First-principles data

## hydrogen interstitial defect in amorphous In-Ga-Zn oxide of metal composition In:Ga:Zn = 5:1:3, 168-atom sample no. 5, Fermi level at the conduction band minimum, against ½H2
hybrid DFT (HSE06) results
remark: a learned potential made the glass; the activation energy is too high, to judge by measurements
combined formation (lowest) and long-range migration energy, E_f + E_b, in the +1 charge state: -0.05 eV